Calculations on a W-on-B substitution in zinc blende BP (No. 216) (charge state q = 0, spin S = 1/2, defect density 1×10²⁰ cm⁻³, relaxation time approximation at 300 K) with r2SCAN + T-matrix and Boltzmann transport (remark: this method missed its lab check; leaves out scattering by the defect's spin or reorientation; rough, as its electronic state depends on the k-points; the force constants are rough; sensitive to a small gap between the defect's levels) yield a frequency up to which the spectral thermal conductivity integrates to 50% of κ$_{lat}$ of 6.4 THz and a phonon mean free path (MFP) at which cumulative κ reaches 50% of the total of 61 nm.
Calculations on B on Ga's site in α-Ga2O3 (R-3c) (charge +4, B relaxed off the site, no free-carrier scattering, 1e20 defects/cm³, 300 K, relaxation-time approximation) with PBEsol (partly with r2SCAN force constants) + T-matrix and Boltzmann transport (remark: the same calculation in r2SCAN missed its lab check on dopants that give free carriers; the defect's scattering is probably a little low; rough, as an atom is too loosely held to be harmonic) yield a frequency up to which the spectral thermal conductivity integrates to 50% of κ$_{lat}$ of 2.8 THz and a phonon mean free path (MFP) at which cumulative κ reaches 50% of the total of 19 nm.